Computed values

Task: estimate the r2SCAN+U+V (U and V by linear response) result for monoclinic V2MnO3 (#12) (element: V).
Answer: Eg (r2SCAN+U+V) 3.82 eV